DFT results

Q: What does LAK on r2SCAN geometries give for an O atom (bonded to 2 In, 1 Ga and 1 Zn; 3.38 Å from the defect) at interstitial H (charge -1; as a hydroxyl; nearest metals Zn at 2.6 Å, In at 2.8 Å, Ga at 2.8 Å, In at 2.8 Å and Zn at 2.9 Å) in In-Ga-Zn oxide (amorphous, 3:1:2 metal atomic ratio) (remark: such values missed their lab check; a learned potential made the glass; it may ionize in a larger cell; metals trap two of the electrons, and in HSE06 such forms are almost never as stable as charge +1)?
A: The nuclear quadrupole coupling constant C_Q of ¹⁷O is -1.61 MHz.

Task: estimate the r2SCAN with semicore states result for an O atom (bonded to 1 In and 3 Zn at 1.91 to 2.08 Å) in amorphous In-Zn mixed oxide with a molar In-to-Zn ratio of 1:2 (pristine structure from quench run 7) (remark: such values missed their lab check; a learned potential made the glass).
Answer: nuclear quadrupole coupling constant C_Q of ¹⁷O -1.07 MHz

Q: What does r²SCAN give for an O atom (bonded to 2 In and 2 Ga; 2.89 Å from the defect) at interstitial H (charge +1; as a hydroxyl; nearest metals Ga at 2.4 Å, In at 2.6 Å, Ga at 2.7 Å, Ga at 2.7 Å and In at 3.2 Å) in In-Ga-Zn oxide (amorphous, 3:2:1 metal atomic ratio) (remark: such values missed their lab check; a learned potential made the glass)?
A: The nuclear quadrupole coupling constant C_Q of ¹⁷O is 3.01 MHz and the η_Q is 0.66.

Task: estimate the HSE06 on r2SCAN geometries result for an O atom (bonded to 3 Ga and 1 Zn; 3.44 Å from the defect) at an O vacancy holding two H (charge 0; as two H on metals; the missing O was bonded to 3 Ga; nearest metals Ga at 1.8 Å, Ga at 2.1 Å, Ga at 2.2 Å, Ga at 3.1 Å and Zn at 3.4 Å) in amorphous Ga-Zn oxide (Ga:Zn = 5:1) (remark: such values missed their lab check; a learned potential made the glass).
Answer: nuclear quadrupole coupling constant C_Q of ¹⁷O 1.86 MHz

Task: estimate the LAK on r2SCAN geometries result for an O atom (bonded to 3 Ga at 1.80 to 2.00 Å) in amorphous In-Ga mixed oxide with a molar In-to-Ga ratio of 1:2 (pristine structure from quench run 4) (remark: such values missed their lab check; a learned potential made the glass).
Answer: nuclear quadrupole coupling constant C_Q of ¹⁷O 5.40 MHz

Q: What does LAK on r2SCAN geometries give for an O atom (bonded to 1 In and 2 Ga; 3.55 Å from the defect) at an O vacancy (charge +2; the missing O was bonded to 2 In and 1 Ga; nearest metals Ga at 2.0 Å, In at 2.3 Å, In at 2.5 Å, Ga at 2.7 Å and In at 3.0 Å) in amorphous In-Ga mixed oxide with a molar In-to-Ga ratio of 2:1 (remark: such values missed their lab check; a learned potential made the glass)?
A: The nuclear quadrupole coupling constant C_Q of ¹⁷O is 4.05 MHz.

Q: What does r²SCAN give for an O atom (bonded to 1 In and 2 Ga; 3.78 Å from the defect) at interstitial H (charge +1; as a hydroxyl; nearest metals Ga at 2.5 Å, In at 2.6 Å, Ga at 2.6 Å, In at 2.6 Å and Ga at 2.7 Å) in amorphous In-Ga mixed oxide with a molar In-to-Ga ratio of 1:5 (remark: such values missed their lab check; a learned potential made the glass)?
A: The nuclear quadrupole coupling constant C_Q of ¹⁷O is 5.80 MHz and the η_Q is 0.18.

Q: What does HSE06 on r2SCAN geometries give for an O atom (bonded to 4 Zn; 3.79 Å from the defect) at an O vacancy (charge 0; the missing O was bonded to 1 Ga and 3 Zn; nearest metals Zn at 1.7 Å, Zn at 1.8 Å, Zn at 1.9 Å, Ga at 3.0 Å and Zn at 3.2 Å) in amorphous Ga-Zn mixed oxide with a molar Ga-to-Zn ratio of 1:2 (remark: such values missed their lab check; a learned potential made the glass; includes a lasting rearrangement of the glass)?
A: The nuclear quadrupole coupling constant C_Q of ¹⁷O is 2.60 MHz.

Q: What does LAK on r2SCAN geometries give for an O atom (bonded to 4 Zn; 2.52 Å from the defect) at interstitial H (charge -1; as H on metal; nearest metals Zn at 1.5 Å, Zn at 1.8 Å, Zn at 2.1 Å, Zn at 2.7 Å and Zn at 3.1 Å) in amorphous In-Zn mixed oxide with a molar In-to-Zn ratio of 1:3 (remark: such values missed their lab check; a learned potential made the glass; usually not the lowest form at this charge)?
A: The nuclear quadrupole coupling constant C_Q of ¹⁷O is 2.18 MHz.

Task: estimate the LAK on r2SCAN geometries result for an O atom (bonded to 1 In and 3 Zn at 1.98 to 2.09 Å) in In-Ga-Zn oxide (amorphous, 1:3:6 metal atomic ratio) (pristine structure from quench run 8) (remark: such values missed their lab check; a learned potential made the glass).
Answer: nuclear quadrupole coupling constant C_Q of ¹⁷O 1.16 MHz

Q: What does r²SCAN give for an O atom (bonded to 3 In and 1 Zn; 3.58 Å from the defect) at an O vacancy (charge 0; the missing O was bonded to 1 In, 1 Ga and 2 Zn; nearest metals Ga at 1.5 Å, Zn at 1.7 Å, Zn at 2.1 Å, In at 2.4 Å and Zn at 3.4 Å) in In-Ga-Zn oxide (amorphous, 4:2:3 metal atomic ratio) (remark: such values missed their lab check; a learned potential made the glass)?
A: The nuclear quadrupole coupling constant C_Q of ¹⁷O is -2.19 MHz and the η_Q is 0.73.

Q: What does r²SCAN give for an O atom (bonded to 2 Ga and 1 Zn; 2.89 Å from the defect) at an O vacancy holding one H (charge +1; as H on metal; the missing O was bonded to 2 Ga and 1 Zn; nearest metals Ga at 1.8 Å, Zn at 2.1 Å, Ga at 2.8 Å, Zn at 2.9 Å and Ga at 3.2 Å) in amorphous Ga-Zn mixed oxide with a molar Ga-to-Zn ratio of 1:1 (remark: such values missed their lab check; a learned potential made the glass)?
A: The nuclear quadrupole coupling constant C_Q of ¹⁷O is 5.03 MHz and the η_Q is 0.51.

Q: What does LAK on r2SCAN geometries give for an O atom (bonded to 1 In, 2 Ga and 1 Zn; 2.84 Å from the defect) at interstitial H (charge +1; as a hydroxyl; nearest metals Zn at 2.3 Å, Zn at 2.4 Å, Ga at 2.4 Å, Ga at 2.5 Å and In at 3.0 Å) in In-Ga-Zn oxide (amorphous, 2:3:1 metal atomic ratio) (remark: such values missed their lab check; a learned potential made the glass)?
A: The nuclear quadrupole coupling constant C_Q of ¹⁷O is -2.39 MHz.

Q: What does LAK on r2SCAN geometries give for an O atom (bonded to 2 In and 2 Ga; 2.37 Å from the defect) at interstitial H (charge -1; as H on metal; nearest metals Zn at 1.7 Å, Ga at 1.8 Å, In at 2.6 Å, Ga at 3.0 Å and Zn at 3.0 Å) in In-Ga-Zn oxide (amorphous, 2:1:3 metal atomic ratio) (remark: such values missed their lab check; a learned potential made the glass; usually not the lowest form at this charge; the sign means little, as η is near 1)?
A: The nuclear quadrupole coupling constant C_Q of ¹⁷O is -2.67 MHz.

Task: estimate the HSE06 on r2SCAN geometries result for an O atom (bonded to 1 In and 2 Ga; 3.27 Å from the defect) at an O vacancy with one H 2.1 Å away (charge -1; as H on metal; the missing O was bonded to 3 Ga; the metals nearest to the vacant site are Ga at 1.7 Å, In at 1.7 Å, Ga at 2.7 Å, Ga at 3.3 Å and Ga at 3.4 Å) in amorphous In-Ga oxide (In:Ga = 1:1) (remark: such values missed their lab check; a learned potential made the glass; metals trap two of the electrons, and in HSE06 such forms are almost never as stable as charge +1; includes a lasting rearrangement of the glass).
Answer: nuclear quadrupole coupling constant C_Q of ¹⁷O 5.01 MHz

Task: estimate the LAK on r2SCAN geometries result for an O atom (bonded to 3 In and 1 Zn; 3.02 Å from the defect) at an O vacancy holding one H (charge +1; as H on metal; the missing O was bonded to 2 In and 1 Ga; nearest metals Ga at 1.8 Å, In at 2.1 Å, In at 2.6 Å, In at 3.2 Å and In at 3.7 Å) in In-Ga-Zn oxide (amorphous, 3:1:1 metal atomic ratio) (remark: such values missed their lab check; a learned potential made the glass).
Answer: nuclear quadrupole coupling constant C_Q of ¹⁷O -3.72 MHz

Q: What does r²SCAN give for an O atom (bonded to 2 Ga and 1 Zn; 3.33 Å from the defect) at interstitial H (charge +1; as a hydroxyl; nearest metals Ga at 2.4 Å, Zn at 2.5 Å, In at 2.6 Å, In at 3.1 Å and Zn at 3.1 Å) in amorphous InGaZnO4 (cooled at 3 K/ps) (remark: such values missed their lab check; a learned potential made the glass)?
A: The nuclear quadrupole coupling constant C_Q of ¹⁷O is 5.02 MHz and the η_Q is 0.67.

Task: estimate the LAK on r2SCAN geometries result for an O atom (bonded to 3 Ga at 1.82 to 1.98 Å) in In-Ga-Zn oxide (amorphous, 1:4:1 metal atomic ratio) (pristine structure from quench run 3) (remark: such values missed their lab check; a learned potential made the glass).
Answer: nuclear quadrupole coupling constant C_Q of ¹⁷O 4.67 MHz

Task: estimate the HSE06 on r2SCAN geometries result for an O atom (bonded to 2 In, 1 Ga and 1 Zn; 2.91 Å from the defect) at an O vacancy (charge 0; the missing O was bonded to 1 Ga and 3 Zn; nearest metals Ga at 1.4 Å, Zn at 1.7 Å, Zn at 1.7 Å, Zn at 2.3 Å and Zn at 3.3 Å) in amorphous In-Ga-Zn oxide (In:Ga:Zn = 1:1:2) (remark: such values missed their lab check; a learned potential made the glass).
Answer: nuclear quadrupole coupling constant C_Q of ¹⁷O 2.51 MHz

Task: estimate the r2SCAN with semicore states result for an O atom (bonded to 1 In, 1 Ga and 1 Zn at 1.83 to 2.09 Å) in In-Ga-Zn oxide (amorphous, 4:1:1 metal atomic ratio) (pristine structure from quench run 7) (remark: such values missed their lab check; a learned potential made the glass).
Answer: nuclear quadrupole coupling constant C_Q of ¹⁷O 4.61 MHz

Q: What does r²SCAN give for an O atom (bonded to 2 In and 2 Zn; to 2 In and 1 Zn without the defect; 3.92 Å from the defect) at an O vacancy holding one H (charge -1; as H on metal; the missing O was bonded to 3 In and 1 Ga; nearest metals In at 2.2 Å, In at 2.6 Å, Ga at 2.7 Å, In at 2.8 Å and In at 3.3 Å) in In-Ga-Zn oxide (amorphous, 5:1:6 metal atomic ratio) (remark: such values missed their lab check; a learned potential made the glass; it may ionize in a larger cell; metals trap two of the electrons, and in HSE06 such forms are almost never as stable as charge +1)?
A: The nuclear quadrupole coupling constant C_Q of ¹⁷O is 2.61 MHz and the η_Q is 0.85.

Q: What does r²SCAN give for an O atom (bonded to 4 Zn; 3.78 Å from the defect) at an O vacancy (charge 0; the missing O was bonded to 1 In and 3 Zn; nearest metals Zn at 1.6 Å, Zn at 2.1 Å, Zn at 2.3 Å, In at 2.6 Å and Zn at 3.3 Å) in amorphous In-Zn mixed oxide with a molar In-to-Zn ratio of 1:5 (remark: such values missed their lab check; a learned potential made the glass)?
A: The nuclear quadrupole coupling constant C_Q of ¹⁷O is 1.32 MHz and the η_Q is 0.78.

Task: estimate the r²SCAN result for an O atom (bonded to 2 Ga and 1 Zn; 3.68 Å from the defect) at an O vacancy (charge +2; the missing O was bonded to 2 Ga and 1 Zn; nearest metals Zn at 1.9 Å, Ga at 1.9 Å, Ga at 3.0 Å, Zn at 3.3 Å and Ga at 3.5 Å) in amorphous Ga-Zn mixed oxide with a molar Ga-to-Zn ratio of 2:1 (remark: such values missed their lab check; a learned potential made the glass).
Answer: nuclear quadrupole coupling constant C_Q of ¹⁷O 5.40 MHz and η_Q 0.67

Q: What does LAK on r2SCAN geometries give for an O atom (bonded to 3 In and 1 Zn; 2.75 Å from the defect) (the higher in coupling of 2 such) at an O vacancy with one H 2.5 Å away (charge -1; as H on metal; the missing O was bonded to 2 In, 1 Ga and 1 Zn; the metals nearest to the vacant site are In at 1.8 Å, In at 1.9 Å, In at 2.7 Å, In at 3.3 Å and Ga at 3.6 Å) in In-Ga-Zn oxide (amorphous, 5:1:3 metal atomic ratio) (remark: such values missed their lab check; a learned potential made the glass; it may ionize in a larger cell; metals trap two of the electrons, and in HSE06 such forms are almost never as stable as charge +1)?
A: The nuclear quadrupole coupling constant C_Q of ¹⁷O is 1.59 MHz.